Relaxed structures from a DFT study of Ge at the Σ5 (210)[001] symmetric tilt grain boundary in fcc Ir

They can include metastable forms and reference structures, such as a clean host or a free molecule. Learned potentials proposed many of the starting structures, and made any amorphous part.

A periodic cell (GeIr149), relaxed in r2SCAN with the first 25 atoms held:
150
Lattice="9.6125 4.2988 0 0 8.5976 0 0 0 26.6006" pbc="T T T"
Ir 0 0.479 1.174
Ir 1.923 4.778 1.174
Ir 5.767 4.778 1.174
Ir 3.845 9.077 1.174
Ir 7.69 9.077 1.174
Ir 0 3.017 1.84
Ir 3.845 3.017 1.84
Ir 1.923 7.316 1.84
Ir 5.767 7.316 1.84
Ir 7.69 11.615 1.84
Ir 0 2.996 24.702
Ir 3.845 2.996 24.702
Ir 1.923 7.295 24.702
Ir 5.767 7.295 24.702
Ir 7.69 11.594 24.702
Ir 0 0.45 25.368
Ir 1.923 4.749 25.368
Ir 5.767 4.749 25.368
Ir 3.845 9.048 25.368
Ir 7.69 9.048 25.368
Ir 1.922 2.208 26.577
Ir 0 6.507 26.577
Ir 3.845 6.507 26.577
Ir 7.69 6.507 26.577
Ir 5.767 10.806 26.577
Ir 7.689 5.603 2.749
Ir 5.767 9.902 2.749
Ir 1.922 1.302 2.75
Ir 0.001 5.601 2.754
Ir 3.844 5.601 2.754
Ir 1.922 3.861 3.643
Ir 5.768 3.865 3.647
Ir 0 8.162 3.645
Ir 3.844 8.162 3.645
Ir 7.689 8.164 3.647
Ir 0 2.165 4.457
Ir 3.843 2.164 4.457
Ir 1.922 6.46 4.463
Ir 5.767 6.462 4.456
Ir 7.689 10.761 4.456
Ir 3.849 4.74 5.335
Ir 7.689 4.74 5.328
Ir 1.921 9.041 5.33
Ir 5.766 9.039 5.328
Ir 9.607 9.039 5.336
Ir 1.921 3.03 6.241
Ir 5.763 3.028 6.229
Ir -0.001 7.325 6.233
Ir 3.844 7.325 6.233
Ir 7.692 7.328 6.229
Ir 0 1.322 7.014
Ir 1.921 5.621 7.013
Ir 5.773 5.623 7.023
Ir 3.842 9.92 7.014
Ir 7.683 9.921 7.023
Ir 0.004 3.901 7.927
Ir 3.84 3.901 7.927
Ir 7.693 3.906 7.911
Ir 1.921 8.204 7.919
Ir 5.763 8.204 7.912
Ir 1.921 2.189 8.816
Ir 3.849 6.479 8.794
Ir 7.686 6.477 8.778
Ir 5.769 10.776 8.777
Ir 9.606 10.777 8.794
Ir -0.001 0.487 9.599
Ir 1.921 4.797 9.601
Ir 5.763 4.771 9.603
Ir 3.843 9.085 9.599
Ir 7.691 9.07 9.603
Ir 0.014 3.03 10.549
Ir 3.829 3.03 10.548
Ir 1.921 7.328 10.506
Ir 5.778 7.351 10.479
Ir 7.676 11.65 10.478
Ir 1.922 1.285 11.388
Ir 3.884 5.635 11.399
Ir 7.684 5.621 11.409
Ir 5.77 9.919 11.408
Ir 9.57 9.934 11.4
Ge 1.921 3.949 12.007
Ir 5.772 3.867 12.075
Ir 3.861 8.17 12.069
Ir 7.682 8.166 12.076
Ir 9.593 12.469 12.069
Ir 3.879 2.056 13.324
Ir 1.921 6.398 13.29
Ir 5.778 6.388 13.293
Ir 9.578 6.356 13.322
Ir 7.676 10.688 13.292
Ir 1.921 3.785 14.372
Ir 5.771 3.81 14.477
Ir 3.848 8.099 14.476
Ir 7.687 8.109 14.477
Ir 9.61 12.398 14.476
Ir 1.922 1.266 15.132
Ir 0.001 5.565 15.12
Ir 3.843 5.565 15.119
Ir 7.686 5.567 15.144
Ir 5.77 9.865 15.145
Ir 0.007 2.984 16.021
Ir 3.836 2.983 16.019
Ir 1.922 7.276 16.044
Ir 5.768 7.287 16.052
Ir 7.688 11.586 16.052
Ir 0.003 0.427 16.942
Ir 1.922 4.72 16.913
Ir 5.768 4.728 16.941
Ir 3.841 9.024 16.942
Ir 7.689 9.027 16.941
Ir 1.922 2.133 17.743
Ir -0.001 6.423 17.742
Ir 3.844 6.423 17.742
Ir 7.695 6.429 17.75
Ir 5.76 10.729 17.749
Ir 0.002 3.854 18.618
Ir 3.843 3.854 18.617
Ir 7.69 3.855 18.626
Ir 1.922 8.153 18.625
Ir 5.767 8.155 18.626
Ir 0 1.273 19.525
Ir 1.922 5.567 19.511
Ir 5.769 5.572 19.524
Ir 3.843 9.87 19.525
Ir 7.686 9.871 19.523
Ir 1.923 2.982 20.303
Ir 5.765 2.983 20.305
Ir 0 7.278 20.303
Ir 3.845 7.279 20.303
Ir 7.692 7.282 20.306
Ir -0.001 4.7 21.209
Ir 3.844 4.7 21.209
Ir 7.689 4.7 21.211
Ir 1.921 8.998 21.21
Ir 5.766 8.998 21.211
Ir 0 2.127 22.085
Ir 3.845 2.126 22.085
Ir 1.922 6.422 22.078
Ir 5.768 6.425 22.084
Ir 7.689 10.725 22.084
Ir 1.922 3.827 22.892
Ir 5.767 3.829 22.893
Ir 0 8.126 22.891
Ir 3.845 8.126 22.892
Ir 7.69 8.128 22.893
Ir 1.922 1.271 23.788
Ir 0 5.572 23.788
Ir 3.845 5.571 23.787
Ir 7.69 5.572 23.789
Ir 5.766 9.871 23.789

A periodic cell (GeIr149), relaxed in r2SCAN with the first 25 atoms held:
150
Lattice="9.6125 4.2988 0 0 8.5976 0 0 0 26.6006" pbc="T T T"
Ir 0 0.479 1.174
Ir 1.923 4.778 1.174
Ir 5.767 4.778 1.174
Ir 3.845 9.077 1.174
Ir 7.69 9.077 1.174
Ir 0 3.017 1.84
Ir 3.845 3.017 1.84
Ir 1.923 7.316 1.84
Ir 5.767 7.316 1.84
Ir 7.69 11.615 1.84
Ir 0 2.996 24.702
Ir 3.845 2.996 24.702
Ir 1.923 7.295 24.702
Ir 5.767 7.295 24.702
Ir 7.69 11.594 24.702
Ir 0 0.45 25.368
Ir 1.923 4.749 25.368
Ir 5.767 4.749 25.368
Ir 3.845 9.048 25.368
Ir 7.69 9.048 25.368
Ir 1.922 2.208 26.577
Ir 0 6.507 26.577
Ir 3.845 6.507 26.577
Ir 7.69 6.507 26.577
Ir 5.767 10.806 26.577
Ir 7.69 5.597 2.749
Ir 5.767 9.896 2.75
Ir 1.922 1.297 2.751
Ir 0 5.596 2.752
Ir 3.845 5.596 2.752
Ir 1.922 3.854 3.647
Ir 5.768 3.856 3.646
Ir 0 8.153 3.648
Ir 3.845 8.153 3.648
Ir 7.69 8.155 3.646
Ir 0 2.153 4.455
Ir 3.844 2.153 4.455
Ir 1.922 6.449 4.463
Ir 5.769 6.451 4.456
Ir 7.689 10.751 4.456
Ir -0.001 4.726 5.331
Ir 3.845 4.726 5.331
Ir 7.69 4.726 5.33
Ir 1.922 9.024 5.33
Ir 5.766 9.024 5.329
Ir 1.922 3.009 6.237
Ir 5.765 3.009 6.234
Ir 0 7.305 6.237
Ir 3.845 7.305 6.237
Ir 7.692 7.309 6.234
Ir 0.001 1.299 7.014
Ir 1.923 5.593 7.028
Ir 5.77 5.599 7.015
Ir 3.844 9.897 7.014
Ir 7.687 9.897 7.016
Ir 0.002 3.879 7.924
Ir 3.843 3.879 7.924
Ir 7.691 3.88 7.915
Ir 1.923 8.178 7.917
Ir 5.768 8.179 7.915
Ir 1.922 2.159 8.798
Ir 0 6.449 8.798
Ir 3.845 6.449 8.798
Ir 7.696 6.455 8.792
Ir 5.761 10.754 8.791
Ir 0.003 0.452 9.596
Ir 1.923 4.745 9.626
Ir 5.768 4.754 9.597
Ir 3.841 9.05 9.596
Ir 7.689 9.053 9.597
Ir 0.008 3.006 10.52
Ir 3.837 3.005 10.521
Ir 1.922 7.299 10.496
Ir 5.769 7.309 10.488
Ir 7.689 11.608 10.487
Ir 1.922 1.286 11.41
Ir 0.001 5.586 11.422
Ir 3.843 5.586 11.421
Ir 7.686 5.589 11.397
Ir 5.77 9.887 11.397
Ir 5.771 3.836 12.063
Ir 3.848 8.123 12.062
Ir 7.687 8.135 12.063
Ir 9.609 12.422 12.062
Ir 1.924 3.807 12.168
Ir 3.88 2.064 13.222
Ir 9.578 6.362 13.223
Ir 1.923 6.411 13.251
Ir 5.779 6.393 13.253
Ir 7.678 10.692 13.255
Ir 5.773 3.848 14.464
Ge 1.922 3.933 14.533
Ir 7.686 8.147 14.465
Ir 3.862 8.153 14.47
Ir 9.597 12.451 14.47
Ir 3.884 5.621 15.138
Ir 7.687 5.606 15.133
Ir 5.772 9.905 15.133
Ir 9.577 9.918 15.139
Ir 1.923 1.27 15.154
Ir 0.015 3.014 15.993
Ir 3.83 3.014 15.991
Ir 1.923 7.311 16.035
Ir 5.779 7.334 16.059
Ir 7.679 11.633 16.059
Ir 0.001 0.467 16.939
Ir 1.923 4.777 16.939
Ir 5.765 4.751 16.935
Ir 3.845 9.066 16.939
Ir 7.692 9.051 16.934
Ir 1.923 2.169 17.725
Ir 3.852 6.458 17.745
Ir 9.607 10.756 17.745
Ir 7.687 6.457 17.762
Ir 5.771 10.756 17.762
Ir 0.004 3.882 18.614
Ir 3.842 3.882 18.614
Ir 7.695 3.886 18.629
Ir 1.923 8.184 18.621
Ir 5.764 8.184 18.628
Ir 0.002 1.3 19.524
Ir 1.922 5.598 19.527
Ir 5.774 5.6 19.516
Ir 3.843 9.898 19.525
Ir 7.684 9.899 19.516
Ir 1.923 3.007 20.298
Ir 5.765 3.005 20.31
Ir 0.001 7.302 20.306
Ir 3.845 7.302 20.305
Ir 7.694 7.305 20.31
Ir 3.849 4.716 21.205
Ir 7.691 4.717 21.211
Ir 1.922 9.017 21.209
Ir 5.766 9.016 21.211
Ir 9.608 9.016 21.204
Ir 0.001 2.141 22.084
Ir 3.845 2.141 22.084
Ir 1.923 6.436 22.077
Ir 5.768 6.439 22.085
Ir 7.69 10.738 22.084
Ir 1.922 3.836 22.897
Ir 5.768 3.84 22.892
Ir 0.001 8.137 22.894
Ir 3.845 8.136 22.894
Ir 7.689 8.139 22.892
Ir 1.922 1.278 23.788
Ir 0.001 5.577 23.785
Ir 3.844 5.577 23.785
Ir 7.69 5.579 23.79
Ir 5.766 9.878 23.79

A periodic cell (GeIr149), relaxed in r2SCAN with the first 25 atoms held:
150
Lattice="9.6125 4.2988 0 0 8.5976 0 0 0 26.6006" pbc="T T T"
Ir 0 0.479 1.174
Ir 1.923 4.778 1.174
Ir 5.767 4.778 1.174
Ir 3.845 9.077 1.174
Ir 7.69 9.077 1.174
Ir 0 3.017 1.84
Ir 3.845 3.017 1.84
Ir 1.923 7.316 1.84
Ir 5.767 7.316 1.84
Ir 7.69 11.615 1.84
Ir 0 2.996 24.702
Ir 3.845 2.996 24.702
Ir 1.923 7.295 24.702
Ir 5.767 7.295 24.702
Ir 7.69 11.594 24.702
Ir 0 0.45 25.368
Ir 1.923 4.749 25.368
Ir 5.767 4.749 25.368
Ir 3.845 9.048 25.368
Ir 7.69 9.048 25.368
Ir 1.922 2.208 26.577
Ir 0 6.507 26.577
Ir 3.845 6.507 26.577
Ir 7.69 6.507 26.577
Ir 5.767 10.806 26.577
Ir 1.922 1.303 2.747
Ir 0 5.602 2.745
Ir 3.845 5.602 2.745
Ir 7.689 5.602 2.745
Ir 5.767 9.9 2.746
Ir 1.922 3.862 3.642
Ir 5.767 3.862 3.641
Ir 0 8.161 3.643
Ir 3.845 8.161 3.643
Ir 7.689 8.161 3.641
Ir 3.845 2.162 4.449
Ir 1.921 6.462 4.45
Ir 5.767 6.461 4.448
Ir 9.611 6.461 4.449
Ir 7.689 10.76 4.449
Ir 3.845 4.74 5.32
Ir 7.688 4.739 5.323
Ir 1.921 9.036 5.324
Ir 5.766 9.038 5.323
Ir 9.61 9.039 5.32
Ir 1.922 3.027 6.22
Ir 5.765 3.026 6.225
Ir 3.845 7.324 6.228
Ir 7.69 7.325 6.226
Ir 9.61 11.623 6.228
Ir 0 1.319 7.004
Ir 1.921 5.617 7.001
Ir 5.768 5.618 7.002
Ir 3.843 9.916 7.005
Ir 7.687 9.917 7.002
Ir 0.002 3.903 7.905
Ir 3.84 3.903 7.905
Ir 7.691 3.903 7.909
Ir 1.921 8.201 7.912
Ir 5.764 8.202 7.909
Ir 1.921 2.186 8.776
Ir 0.001 6.478 8.785
Ir 3.84 6.478 8.785
Ir 7.69 6.478 8.781
Ir 5.764 10.777 8.782
Ir 0.006 0.484 9.593
Ir 1.92 4.775 9.587
Ir 5.757 4.778 9.579
Ir 3.835 9.082 9.594
Ir 7.696 9.077 9.58
Ir 0.004 3.044 10.489
Ir 3.837 3.044 10.489
Ir 1.92 7.332 10.49
Ir 5.766 7.336 10.473
Ir 7.687 11.636 10.473
Ir 1.92 1.308 11.412
Ir 0.001 5.613 11.408
Ir 3.839 5.613 11.408
Ir 7.671 5.614 11.377
Ir 5.781 9.912 11.376
Ir 1.919 3.9 12.099
Ir 5.776 3.879 12.056
Ir 3.867 8.149 12.061
Ir 7.677 8.178 12.057
Ir 9.586 12.448 12.061
Ir 3.997 2.148 13.209
Ir 9.458 6.446 13.207
Ir 1.921 6.397 13.286
Ir 5.753 6.39 13.281
Ir 7.702 10.69 13.283
Ge 1.921 1.151 14.128
Ir 1.922 3.691 14.521
Ir 5.78 3.803 14.482
Ir 0.018 8.101 14.493
Ir 3.828 8.102 14.493
Ir 7.677 8.103 14.481
Ir 0.007 5.552 15.142
Ir 3.837 5.552 15.141
Ir 7.696 5.57 15.165
Ir 5.761 9.868 15.164
Ir 3.857 2.985 16.091
Ir 1.922 7.256 16.083
Ir 5.763 7.283 16.061
Ir 9.599 7.284 16.091
Ir 7.693 11.582 16.061
Ir 1.923 4.702 16.938
Ir 5.77 4.721 16.945
Ir 7.686 9.019 16.946
Ir 0.008 0.433 16.95
Ir 3.836 9.031 16.951
Ir 1.922 2.125 17.756
Ir 3.849 6.418 17.756
Ir 7.679 6.412 17.77
Ir 5.777 10.711 17.77
Ir 9.608 10.717 17.755
Ir 3.846 3.848 18.64
Ir 7.693 3.851 18.64
Ir 9.611 8.147 18.639
Ir 1.922 8.158 18.619
Ir 5.764 8.15 18.64
Ir 0.001 1.275 19.528
Ir 1.921 5.566 19.535
Ir 5.765 5.566 19.542
Ir 3.841 9.873 19.528
Ir 7.691 9.866 19.543
Ir 1.922 2.985 20.33
Ir 5.776 2.981 20.308
Ir 0.003 7.279 20.309
Ir 3.842 7.279 20.31
Ir 7.683 7.28 20.308
Ir 3.848 4.7 21.22
Ir 7.692 4.702 21.223
Ir 1.921 9.001 21.213
Ir 5.764 9 21.223
Ir 9.608 8.999 21.221
Ir -0.001 2.127 22.095
Ir 3.846 2.127 22.095
Ir 1.922 6.427 22.089
Ir 5.767 6.425 22.093
Ir 7.69 10.724 22.093
Ir 1.923 3.825 22.891
Ir 5.767 3.827 22.899
Ir 0.001 8.127 22.896
Ir 3.844 8.127 22.896
Ir 7.69 8.127 22.899
Ir 1.922 1.272 23.797
Ir 0 5.574 23.797
Ir 3.844 5.574 23.797
Ir 7.689 5.572 23.793
Ir 5.767 9.872 23.793

A periodic cell (GeIr149), relaxed in r2SCAN with the first 25 atoms held:
150
Lattice="9.6125 4.2988 0 0 8.5976 0 0 0 26.6006" pbc="T T T"
Ir 0 0.479 1.174
Ir 1.923 4.778 1.174
Ir 5.767 4.778 1.174
Ir 3.845 9.077 1.174
Ir 7.69 9.077 1.174
Ir 0 3.017 1.84
Ir 3.845 3.017 1.84
Ir 1.923 7.316 1.84
Ir 5.767 7.316 1.84
Ir 7.69 11.615 1.84
Ir 0 2.996 24.702
Ir 3.845 2.996 24.702
Ir 1.923 7.295 24.702
Ir 5.767 7.295 24.702
Ir 7.69 11.594 24.702
Ir 0 0.45 25.368
Ir 1.923 4.749 25.368
Ir 5.767 4.749 25.368
Ir 3.845 9.048 25.368
Ir 7.69 9.048 25.368
Ir 1.922 2.208 26.577
Ir 0 6.507 26.577
Ir 3.845 6.507 26.577
Ir 7.69 6.507 26.577
Ir 5.767 10.806 26.577
Ir 1.922 1.294 2.742
Ir 0 5.596 2.742
Ir 3.845 5.596 2.743
Ir 7.689 5.595 2.746
Ir 5.768 9.894 2.746
Ir 1.922 3.848 3.648
Ir 5.767 3.85 3.64
Ir 0.001 8.149 3.643
Ir 3.844 8.149 3.643
Ir 7.69 8.149 3.64
Ir -0.001 2.147 4.446
Ir 3.845 2.147 4.446
Ir 5.767 6.446 4.448
Ir 7.69 10.745 4.448
Ir 1.922 6.448 4.452
Ir 3.847 4.72 5.32
Ir 7.692 4.721 5.317
Ir 1.921 9.02 5.327
Ir 5.764 9.02 5.317
Ir 9.608 9.019 5.319
Ir 1.922 3.004 6.209
Ir 5.775 3 6.231
Ir 0.002 7.298 6.23
Ir 3.842 7.298 6.229
Ir 7.683 7.299 6.231
Ir 0.001 1.293 7.011
Ir 1.922 5.584 7.005
Ir 5.766 5.584 6.997
Ir 3.842 9.89 7.011
Ir 7.691 9.883 6.997
Ir 3.846 3.863 7.901
Ir 7.693 3.866 7.901
Ir 1.922 8.172 7.922
Ir 5.764 8.165 7.901
Ir 9.611 8.162 7.901
Ir 1.922 2.14 8.784
Ir 3.849 6.433 8.785
Ir 7.679 6.427 8.77
Ir 5.777 10.726 8.77
Ir 9.608 10.732 8.785
Ir 0.007 0.447 9.588
Ir 1.922 4.716 9.6
Ir 5.77 4.734 9.593
Ir 3.836 9.045 9.588
Ir 7.686 9.033 9.592
Ir 3.857 2.996 10.448
Ir 9.599 7.294 10.448
Ir 1.922 7.266 10.456
Ir 5.764 7.294 10.478
Ir 7.693 11.592 10.478
Ir 0.006 5.562 11.398
Ir 3.837 5.561 11.399
Ir 7.695 5.578 11.376
Ir 5.761 9.877 11.376
Ir 1.922 3.704 12.018
Ir 0.017 8.113 12.046
Ir 3.828 8.113 12.046
Ir 5.779 3.813 12.057
Ir 7.677 8.113 12.057
Ge 1.922 1.158 12.407
Ir 3.998 2.145 13.328
Ir 1.922 6.395 13.256
Ir 5.755 6.389 13.26
Ir 9.459 6.444 13.327
Ir 7.702 10.69 13.26
Ir 1.922 3.889 14.441
Ir 5.779 3.868 14.483
Ir 3.867 8.138 14.477
Ir 7.678 8.167 14.483
Ir 9.589 12.437 14.477
Ir 1.922 1.299 15.13
Ir 0.003 5.603 15.133
Ir 3.842 5.604 15.133
Ir 7.675 5.604 15.163
Ir 5.782 9.903 15.162
Ir 1.922 7.321 16.049
Ir 0.005 3.033 16.051
Ir 3.839 3.034 16.05
Ir 5.767 7.325 16.066
Ir 7.689 11.624 16.066
Ir 0.007 0.47 16.945
Ir 3.836 9.068 16.945
Ir 1.922 4.761 16.952
Ir 5.758 4.764 16.959
Ir 7.697 9.063 16.959
Ir 1.922 2.171 17.764
Ir 0.002 6.463 17.755
Ir 3.841 6.463 17.755
Ir 7.691 6.464 17.758
Ir 5.765 10.763 17.758
Ir 0.003 3.888 18.636
Ir 3.841 3.888 18.636
Ir 7.692 3.888 18.632
Ir 1.923 8.186 18.629
Ir 5.765 8.187 18.632
Ir 0 1.301 19.534
Ir 1.922 5.6 19.538
Ir 5.768 5.601 19.537
Ir 3.843 9.899 19.534
Ir 7.688 9.9 19.537
Ir 1.923 3.008 20.319
Ir 5.767 3.007 20.313
Ir 0 7.305 20.311
Ir 3.846 7.305 20.311
Ir 7.691 7.306 20.313
Ir 3.845 4.721 21.22
Ir 7.689 4.72 21.217
Ir 1.922 9.017 21.216
Ir 5.766 9.018 21.217
Ir 9.61 9.02 21.22
Ir 3.846 2.141 22.092
Ir 1.922 6.441 22.091
Ir 5.768 6.44 22.092
Ir 9.611 6.44 22.091
Ir 7.689 10.739 22.092
Ir 1.922 3.839 22.896
Ir 5.768 3.839 22.898
Ir 0 8.139 22.895
Ir 3.845 8.139 22.896
Ir 7.689 8.138 22.898
Ir 1.922 1.28 23.792
Ir 0 5.58 23.794
Ir 3.845 5.58 23.794
Ir 7.689 5.58 23.794
Ir 5.768 9.878 23.793

A periodic cell (GeIr149), relaxed in r2SCAN with the first 25 atoms held:
150
Lattice="9.6125 4.2988 0 0 8.5976 0 0 0 26.6006" pbc="T T T"
Ir 0 0.479 1.174
Ir 1.923 4.778 1.174
Ir 5.767 4.778 1.174
Ir 3.845 9.077 1.174
Ir 7.69 9.077 1.174
Ir 0 3.017 1.84
Ir 3.845 3.017 1.84
Ir 1.923 7.316 1.84
Ir 5.767 7.316 1.84
Ir 7.69 11.615 1.84
Ir 0 2.996 24.702
Ir 3.845 2.996 24.702
Ir 1.923 7.295 24.702
Ir 5.767 7.295 24.702
Ir 7.69 11.594 24.702
Ir 0 0.45 25.368
Ir 1.923 4.749 25.368
Ir 5.767 4.749 25.368
Ir 3.845 9.048 25.368
Ir 7.69 9.048 25.368
Ir 1.922 2.208 26.577
Ir 0 6.507 26.577
Ir 3.845 6.507 26.577
Ir 7.69 6.507 26.577
Ir 5.767 10.806 26.577
Ir 1.922 1.3 2.747
Ir -0.001 5.598 2.747
Ir 7.69 5.598 2.747
Ir 5.767 9.898 2.746
Ir 3.845 5.598 2.75
Ir 1.922 3.86 3.641
Ir 5.767 3.859 3.641
Ir -0.001 8.158 3.641
Ir 3.844 8.157 3.642
Ir 7.69 8.158 3.641
Ir 3.845 2.156 4.446
Ir 1.922 6.457 4.449
Ir 5.767 6.457 4.449
Ir -0.001 2.158 4.45
Ir 7.69 10.756 4.45
Ir 3.844 4.731 5.331
Ir 7.69 4.732 5.323
Ir 1.921 9.032 5.324
Ir 5.766 9.032 5.324
Ir 9.611 9.031 5.323
Ir 1.919 3.019 6.223
Ir 5.77 3.018 6.223
Ir -0.001 7.317 6.222
Ir 3.844 7.319 6.228
Ir 7.689 7.316 6.222
Ir 0.001 1.311 7.004
Ir 1.919 5.61 7.003
Ir 5.769 5.61 7.003
Ir 3.844 9.911 7.006
Ir 7.688 9.909 7.003
Ir 3.845 3.896 7.895
Ir 7.692 3.892 7.915
Ir 1.923 8.19 7.91
Ir 5.766 8.191 7.91
Ir 9.609 8.191 7.915
Ir 1.922 2.17 8.778
Ir 0.002 6.465 8.773
Ir 3.844 6.467 8.781
Ir 7.686 6.465 8.772
Ir 5.766 10.768 8.778
Ir 1.922 4.766 9.587
Ir 5.766 4.767 9.587
Ir 9.607 4.761 9.583
Ir 3.844 9.076 9.603
Ir 7.692 9.06 9.583
Ir 3.844 3.049 10.487
Ir 1.919 7.319 10.486
Ir 5.769 7.32 10.487
Ir 9.607 7.311 10.483
Ir 7.693 11.609 10.484
Ir 1.915 1.303 11.371
Ir 3.843 5.57 11.39
Ir 7.696 5.601 11.387
Ir 5.772 9.901 11.374
Ir 9.604 9.899 11.388
Ir 1.899 3.861 12.072
Ir 5.788 3.862 12.073
Ir 3.844 8.117 12.059
Ir 7.69 8.143 12.065
Ir 9.61 12.441 12.065
Ge 3.841 1.879 13.28
Ir 0.005 2.093 13.272
Ir 1.918 6.409 13.272
Ir 5.771 6.41 13.272
Ir 7.685 10.691 13.275
Ir 1.904 3.842 14.465
Ir 5.788 3.842 14.465
Ir 0 8.123 14.474
Ir 3.846 8.096 14.482
Ir 7.692 8.123 14.474
Ir 1.917 1.286 15.167
Ir 3.846 5.553 15.152
Ir 7.697 5.585 15.154
Ir 5.773 9.883 15.166
Ir 9.607 9.883 15.153
Ir 3.846 3.03 16.055
Ir 1.921 7.302 16.053
Ir 5.77 7.302 16.053
Ir 9.61 7.293 16.055
Ir 7.694 11.591 16.055
Ir 3.845 9.055 16.936
Ir 1.924 4.745 16.95
Ir 5.767 4.746 16.95
Ir 9.608 4.74 16.955
Ir 7.695 9.039 16.955
Ir 1.922 2.149 17.763
Ir 0.002 6.444 17.767
Ir 3.845 6.445 17.759
Ir 7.688 6.444 17.767
Ir 5.768 10.747 17.762
Ir 3.846 3.875 18.645
Ir 7.693 3.872 18.626
Ir 1.924 8.17 18.631
Ir 5.767 8.17 18.63
Ir 9.611 8.17 18.626
Ir 0.001 1.288 19.535
Ir 1.919 5.588 19.536
Ir 5.77 5.588 19.536
Ir 3.844 9.888 19.532
Ir 7.688 9.887 19.535
Ir 1.919 2.995 20.316
Ir 5.772 2.995 20.317
Ir 0.001 7.293 20.316
Ir 3.846 7.295 20.311
Ir 7.691 7.293 20.316
Ir 3.844 4.708 21.209
Ir 7.69 4.708 21.218
Ir 1.922 9.008 21.216
Ir 5.767 9.008 21.216
Ir 9.611 9.008 21.217
Ir 0 2.135 22.09
Ir 3.845 2.133 22.094
Ir 1.923 6.434 22.092
Ir 5.768 6.434 22.092
Ir 7.691 10.732 22.09
Ir 1.923 3.834 22.898
Ir 5.767 3.834 22.898
Ir 0 8.133 22.898
Ir 3.845 8.132 22.897
Ir 7.69 8.133 22.898
Ir 1.922 1.277 23.792
Ir 0 5.575 23.792
Ir 3.845 5.574 23.789
Ir 7.69 5.575 23.792
Ir 5.768 9.874 23.792

A periodic cell (GeIr150), relaxed in r2SCAN with the first 25 atoms held:
151
Lattice="9.6125 4.2988 0 0 8.5976 0 0 0 26.6006" pbc="T T T"
Ir 0 0.479 1.174
Ir 1.923 4.778 1.174
Ir 5.767 4.778 1.174
Ir 3.845 9.077 1.174
Ir 7.69 9.077 1.174
Ir 0 3.017 1.84
Ir 3.845 3.017 1.84
Ir 1.923 7.316 1.84
Ir 5.767 7.316 1.84
Ir 7.69 11.615 1.84
Ir 0 2.996 24.702
Ir 3.845 2.996 24.702
Ir 1.923 7.295 24.702
Ir 5.767 7.295 24.702
Ir 7.69 11.594 24.702
Ir 0 0.45 25.368
Ir 1.923 4.749 25.368
Ir 5.767 4.749 25.368
Ir 3.845 9.048 25.368
Ir 7.69 9.048 25.368
Ir 1.922 2.208 26.577
Ir 0 6.507 26.577
Ir 3.845 6.507 26.577
Ir 7.69 6.507 26.577
Ir 5.767 10.806 26.577
Ir 1.922 1.299 2.736
Ir -0.001 5.6 2.736
Ir 3.845 5.6 2.736
Ir 7.689 5.598 2.736
Ir 5.768 9.897 2.736
Ir 1.922 3.858 3.626
Ir 5.766 3.855 3.63
Ir 3.846 8.153 3.632
Ir 7.691 8.154 3.63
Ir 9.61 12.452 3.632
Ir -0.001 2.154 4.433
Ir 3.844 2.154 4.433
Ir 1.922 6.454 4.439
Ir 5.769 6.454 4.44
Ir 7.687 10.752 4.439
Ir 3.845 4.731 5.305
Ir 7.687 4.727 5.307
Ir 1.921 9.025 5.304
Ir 5.768 9.026 5.306
Ir 9.609 9.03 5.304
Ir 1.922 3.02 6.177
Ir 5.762 3.011 6.202
Ir 3.845 7.31 6.208
Ir 7.693 7.31 6.202
Ir 9.611 11.608 6.208
Ir 0 1.305 6.98
Ir 1.922 5.601 6.984
Ir 5.767 5.603 6.989
Ir 3.843 9.902 6.98
Ir 7.688 9.902 6.99
Ir 0.001 3.888 7.88
Ir 3.842 3.888 7.88
Ir 7.688 3.883 7.882
Ir 1.922 8.18 7.884
Ir 5.768 8.182 7.882
Ir 1.921 2.172 8.698
Ir 7.699 6.456 8.746
Ir 5.755 10.755 8.746
Ir -0.001 6.457 8.762
Ir 3.843 6.457 8.762
Ir 1.921 4.757 9.57
Ir 5.762 4.753 9.571
Ir 9.607 4.754 9.554
Ir 3.848 9.053 9.554
Ir 7.692 9.052 9.571
Ir 1.921 7.3 10.444
Ir 5.796 7.303 10.423
Ir 7.658 11.602 10.423
Ir 3.844 3.024 10.452
Ir 9.61 7.322 10.451
Ir 1.92 1.347 11.223
Ir 3.852 5.576 11.365
Ir 7.668 5.588 11.367
Ir 5.785 9.886 11.367
Ir 9.601 9.874 11.364
Ir 3.951 8.104 12.031
Ir 9.503 12.402 12.031
Ir 1.92 3.849 12.061
Ir 5.767 3.829 12.052
Ir 7.687 8.128 12.052
Ir 3.945 2.164 13.264
Ir 1.922 6.309 13.284
Ir 5.759 6.378 13.271
Ir 9.51 6.461 13.264
Ge 1.921 8.827 13.265
Ir 7.696 10.678 13.27
Ir 1.922 3.825 14.481
Ir 5.769 3.808 14.488
Ir 3.941 8.077 14.512
Ir 7.686 8.107 14.488
Ir 9.514 12.376 14.512
Ir 3.854 5.556 15.18
Ir 7.673 5.571 15.173
Ir 5.782 9.869 15.172
Ir 9.601 9.854 15.18
Ir 1.921 1.325 15.319
Ir 3.846 3.005 16.088
Ir 1.921 7.279 16.097
Ir 5.796 7.284 16.115
Ir 9.61 7.304 16.088
Ir 7.659 11.583 16.115
Ir 1.922 4.733 16.97
Ir 5.764 4.731 16.968
Ir 9.607 4.731 16.984
Ir 3.848 9.031 16.984
Ir 7.691 9.029 16.967
Ir 1.921 2.149 17.844
Ir 3.844 6.434 17.78
Ir 7.698 6.433 17.793
Ir 5.756 10.732 17.794
Ir 9.611 10.732 17.781
Ir 0.001 3.866 18.66
Ir 3.842 3.866 18.661
Ir 7.688 3.862 18.659
Ir 1.922 8.158 18.658
Ir 5.768 8.161 18.659
Ir 7.687 9.879 19.55
Ir -0.001 1.281 19.558
Ir 1.921 5.577 19.555
Ir 5.767 5.58 19.55
Ir 3.842 9.879 19.558
Ir 5.763 2.986 20.338
Ir 0 7.286 20.332
Ir 3.845 7.285 20.332
Ir 7.694 7.285 20.337
Ir 1.922 2.996 20.363
Ir 3.845 4.707 21.236
Ir 7.687 4.703 21.234
Ir 1.921 9.001 21.237
Ir 5.767 9.002 21.234
Ir 9.61 9.006 21.235
Ir -0.001 2.129 22.108
Ir 3.845 2.129 22.108
Ir 1.922 6.43 22.102
Ir 5.769 6.429 22.101
Ir 7.688 10.728 22.101
Ir 1.922 3.832 22.913
Ir 5.766 3.83 22.909
Ir 3.846 8.128 22.908
Ir 7.691 8.129 22.909
Ir 9.61 12.427 22.908
Ir 1.922 1.276 23.803
Ir -0.001 5.576 23.803
Ir 3.845 5.576 23.803
Ir 7.689 5.574 23.803
Ir 5.768 9.873 23.803
